Simulation summary

r2SCAN+rVV10 run on SrCdIn2Cl6 [P4mm] finished: mean Bader atomic volume of strontium = 18.4 Å^3, mean Bader atomic volume of cadmium = 16.6 Å^3, mean Bader atomic volume of indium = 37.2 Å^3, mean Bader atomic volume of chlorine = 33.5 Å^3
DFT-r2SCAN run on Sr3Au2Sn [P4/mmm] finished: mean Bader atomic volume of strontium = 20.0 Å^3, mean Bader atomic volume of gold = 36.5 Å^3, mean Bader atomic volume of tin = 43.0 Å^3
DFT-r2SCAN run on Ba2Sn6Bi [P-3m1] finished: mean Bader atomic volume of barium = 29.9 Å^3, mean Bader atomic volume of tin = 32.7 Å^3, mean Bader atomic volume of bismuth = 35.7 Å^3
DFT-r2SCAN run on Ni2Ga2Si [P-3m1] finished: mean Bader atomic volume of nickel = 12.3 Å^3, mean Bader atomic volume of gallium = 13.6 Å^3, mean Bader atomic volume of silicon = 13.4 Å^3
r2SCAN+rVV10 run on Rb4Ac3PuS8 [R-3m] finished: mean Bader atomic volume of rubidium = 28.9 Å^3, mean Bader atomic volume of actinium = 25.1 Å^3, mean Bader atomic volume of plutonium = 21.7 Å^3, mean Bader atomic volume of sulfur = 36.4 Å^3
DFT-r2SCAN run on SrC2 [Immm] finished: mean Bader atomic volume of strontium = 18.8 Å^3, mean Bader atomic volume of carbon = 20.0 Å^3
DFT-r2SCAN run on La6Co2Al [Immm] finished: mean Bader atomic volume of lanthanum = 29.0 Å^3, mean Bader atomic volume of cobalt = 23.4 Å^3, mean Bader atomic volume of aluminum = 33.9 Å^3
DFT-r2SCAN run on Ca3Mg2In9 [Immm] finished: mean Bader atomic volume of calcium = 16.2 Å^3, mean Bader atomic volume of magnesium = 8.5 Å^3, mean Bader atomic volume of indium = 33.2 Å^3
DFT-r2SCAN run on RuPdZnAl [F-43m] finished: mean Bader atomic volume of ruthenium = 19.6 Å^3, mean Bader atomic volume of palladium = 18.2 Å^3, mean Bader atomic volume of zinc = 10.5 Å^3, mean Bader atomic volume of aluminum = 5.8 Å^3
DFT-r2SCAN run on CaMg2Au4 [I4/mmm] finished: mean Bader atomic volume of calcium = 13.3 Å^3, mean Bader atomic volume of magnesium = 6.0 Å^3, mean Bader atomic volume of gold = 27.9 Å^3
DFT-r2SCAN run on Mn3Rh4Ge [I4/mmm] finished: mean Bader atomic volume of manganese = 10.2 Å^3, mean Bader atomic volume of rhodium = 16.8 Å^3, mean Bader atomic volume of germanium = 12.7 Å^3
DFT-r2SCAN run on MgInSn4 [C2/m] finished: mean Bader atomic volume of magnesium = 8.5 Å^3, mean Bader atomic volume of indium = 27.3 Å^3, mean Bader atomic volume of tin = 30.8 Å^3
DFT-r2SCAN run on Mn4As6S3 [R3m] finished: mean Bader atomic volume of manganese = 10.5 Å^3, mean Bader atomic volume of arsenic = 23.3 Å^3, mean Bader atomic volume of sulfur = 24.7 Å^3
DFT-r2SCAN run on NaCl-type CdS finished: mean Bader atomic volume of cadmium = 16.4 Å^3, mean Bader atomic volume of sulfur = 24.1 Å^3
DFT-r2SCAN run on Hf2AuB2 [Cmmm] finished: mean Bader atomic volume of hafnium = 12.6 Å^3, mean Bader atomic volume of gold = 23.1 Å^3, mean Bader atomic volume of boron = 10.2 Å^3
DFT-r2SCAN run on La3Pd3Ga8 [Immm] finished: mean Bader atomic volume of lanthanum = 21.6 Å^3, mean Bader atomic volume of palladium = 20.2 Å^3, mean Bader atomic volume of gallium = 18.6 Å^3
DFT-r2SCAN run on NiP4 [C2/m] finished: mean Bader atomic volume of nickel = 10.9 Å^3, mean Bader atomic volume of phosphorus = 16.7 Å^3
DFT-r2SCAN run on Rh2IrZn5 [I4/mmm] finished: mean Bader atomic volume of rhodium = 16.5 Å^3, mean Bader atomic volume of iridium = 18.8 Å^3, mean Bader atomic volume of zinc = 11.1 Å^3
r2SCAN+rVV10 run on AgScNpSe4 [Imma] finished: mean Bader atomic volume of silver = 23.9 Å^3, mean Bader atomic volume of scandium = 10.8 Å^3, mean Bader atomic volume of neptunium = 20.4 Å^3, mean Bader atomic volume of selenium = 32.6 Å^3
DFT-r2SCAN run on LaYMo2Si2C [Cm] finished: mean Bader atomic volume of lanthanum = 20.9 Å^3, mean Bader atomic volume of yttrium = 15.6 Å^3, mean Bader atomic volume of molybdenum = 17.8 Å^3, mean Bader atomic volume of silicon = 21.7 Å^3, mean Bader atomic volume of carbon = 14.5 Å^3
DFT-r2SCAN run on Mg2Ag5Al3 [C2/m] finished: mean Bader atomic volume of magnesium = 6.6 Å^3, mean Bader atomic volume of silver = 24.0 Å^3, mean Bader atomic volume of aluminum = 15.5 Å^3
r2SCAN+rVV10 run on SrLa2Te3 [P-3m1] finished: mean Bader atomic volume of strontium = 20.3 Å^3, mean Bader atomic volume of lanthanum = 25.0 Å^3, mean Bader atomic volume of tellurium = 46.0 Å^3
DFT-r2SCAN run on PtAg3 [Pm-3m] finished: mean Bader atomic volume of platinum = 19.5 Å^3, mean Bader atomic volume of silver = 15.7 Å^3
r2SCAN+rVV10 run on AcNBr [C2/m] finished: mean Bader atomic volume of actinium = 23.3 Å^3, mean Bader atomic volume of nitrogen = 13.8 Å^3, mean Bader atomic volume of bromine = 39.2 Å^3